DFT results

Task: estimate the LDA result for Ba5Ca (Amm2).
Answer: electronic density of states near the Fermi level (within about 0.2 eV) 1.265 states/eV per atom

Q: What does PBEsol give for the (101) surface plane of CrN (I4/m, no. 87) (8.5 Å film)?
A: The electronic density of states near the Fermi level (within about 0.2 eV) is 0.542 states/eV per atom, the electron spin polarization in an energy window around E$_F$ is 10.36 % and the maximum site-projected spin moment is 1.695 μ_B.

Q: What does r2SCAN+SOC give for the (100) surface of Pd3Sn (I4/mmm) (6.1 Å film)?
A: The electronic density of states near the Fermi level (within about 0.2 eV) is 0.384 states/eV per atom.

Q: What does r²SCAN give for the (001) surface plane of ZrTaW$_2$C$_4$ (P2$_1$/m, no. 11) (9.0 Å film)?
A: The electronic density of states near the Fermi level (within about 0.2 eV) is 0.398 states/eV per atom.

Q: What does vdW-DF3-opt2 give for a (110)-oriented film of MgYPdAu (about 12 Å thick, with Ag for the outermost Au)?
A: The electronic density of states near the Fermi level (within about 0.2 eV) is 0.610 states/eV per atom.

Task: estimate the r2SCAN+SOC result for Mg2HfGa5 (I4/mmm).
Answer: electronic density of states near the Fermi level (within about 0.2 eV) 0.303 states/eV per atom

Q: What does r2SCAN+SOC give for TaMoSi (P$\bar{6}$2m, no. 189)?
A: The electronic density of states near the Fermi level (within about 0.2 eV) is 0.320 states/eV per atom.

Q: What does SCAN+rVV10 give for the (11$\bar{2}$0) surface plane of Sc$_2$PAs (R$\bar{3}$m, no. 166) (9.4 Å film)?
A: The electronic density of states near the Fermi level (within about 0.2 eV) is 0.293 states/eV per atom.